Simulation summary

We ran PBEsol + dilute-defect thermodynamics on ScSi [Cmcm] (0.2 at.% excess Si) (remark: the same calculation in r2SCAN missed its lab check on diffusion in compounds) and found that its E_a,eff(V_Sc, ∥b, 300 °C), formation + migration is 3.77 eV, its effective activation energy for diffusion along b via the Sc antisite-vacancy pair at 300 °C (formation + migration) is 12.80 eV and its effective activation energy for diffusion via Sc interstitials along the b axis at 300 °C (formation + migration) is 8.53 eV.